Q: What does SevenNet-l3i5 (machine-learned potential) give for the point defect N_C⁰ in CaCN₂ (space group R3̄m) (32-atom host supercell, chemical potentials taken from the elemental phases)?
A: The formation energy is 1.67 eV.

Task: estimate the PET-MAD-S 1.6 (machine-learned potential) result for the point defect V_N⁰ (site 1 of 3) in Ta₂Mo₂CN₃ (space group P3m1) (32-atom host supercell, chemical potentials taken from the elemental phases).
Answer: formation energy 1.67 eV

Task: estimate the SCAN result for the point defect Se_Pt⁰ in SnPtS₂Se₂ (space group P3m1) (24-atom host supercell, chemical potentials taken from the elemental phases) (remark: doubtful: it includes the strain energy of another functional's geometry).
Answer: formation energy 2.48 eV

Q: What does PBEsol give for the point defect Al_Sb⁰ in In₂Al₂As₃Sb (space group R3m) (32-atom host supercell, chemical potentials taken from the elemental phases)?
A: The formation energy is 0.99 eV.

Task: estimate the PBE+D3(BJ) result for the point defect V_S⁰ (site 2 of 3) in a sheet of As₄S₃Se₃ (30-atom host supercell, chemical potentials taken from the elemental phases).
Answer: formation energy 1.52 eV

Task: estimate the r2SCAN result for a neutral Cu vacancy in AgCuIn4 (space group I422) (24-atom cell, from the pure elements).
Answer: formation energy 0.24 eV

Task: estimate the PBE+D3(BJ) result for the point defect V_Se⁰ (site 2 of 2) in In₃GaSe₂S₂ (space group P3m1) (+1.5% biaxial (0001) strain, 32-atom supercell, elemental reference states).
Answer: formation energy 2.16 eV

Q: What does PBE give for the point defect V_Be⁰ (next to 1 Se and 3 Te) in Be₂Zn₃Se₂Te₃ (space group Cm) (30-atom host supercell, chemical potentials taken from the elemental phases)?
A: The formation energy is 2.25 eV.